First-principles data

| Compound | Space group | Case | Theory | Mean distance from Bi to its 6 nearest neighbours [Å] | Mean distance from Sb to its 6 nearest neighbours [Å] |
|---|---|---|---|---|---|
| Co2Ni2In2BiSb | Pm | 1/1 superlattice | r²SCAN | 2.644 | 2.578 |